| formula | space group | system | theory | electronic DOS in a window of about ±0.2 eV centered on the Fermi energy [states/eV per atom] | strain energy E<sub>s</sub> [meV per atom] | τ<sub>shear</sub> [GPa] |
|---|---|---|---|---|---|---|
| Ge1 Ir1 | Pnma | shear strain of +5.4% between the [100] and [001] directions | r²SCAN | 0.503 | 11.61 | 4.138 |